r²SCAN with HSE06 band edges predicts that V$_{\mathrm{Sr}}$ in orthorhombic Sr$_2$BaO$_3$ [Immm] (under the most favorable growth conditions for the defect) (remark: further charges may be stable) has a formation energy at the VBM for charge state -1 of 3.38 eV and a formation energy at the VBM for charge state -2 of 4.26 eV.